According to DFT (PBEsol), HgAs2O6 [P-31m] (+1.5% biaxial strain in the (0001) plane) has a lowest zone-center optical phonon frequency (negative if imaginary) of 97.93 cm⁻¹. At the DFT (PBE) level, monoclinic tantalum niobium vanadium oxide (Ta<sub>2</sub>NbVO<sub>10</sub>) [Pm] shows a theoretical VBM–CBM gap of 1.39 eV. At the BLYP+D3(BJ) level, rhombohedral Ga<sub>7</sub>P<sub>3</sub>Sb<sub>4</sub> [R3m] (under uniaxial strain of -1% in the [0001] direction) shows a strain-induced change in total energy of 0.881 meV atom⁻¹ and a tension-positive uniaxial stress of -1.153 GPa. At the DFT (PBE) level, tetragonal TaNb<sub>2</sub>Ru<sub>3</sub> intermetallic [P4/mmm] shows a cell length a of 3.060 Å, a lattice parameter c of 10.26 Å, a calculated density of 11.58 g/cc, a nearest-neighbor distance averaged over all atoms of 2.726 Å, a d<sub>min</sub>(Ta–first shell) of 2.694 Å and a maximum distance from Ta to its first-shell neighbors of 2.694 Å.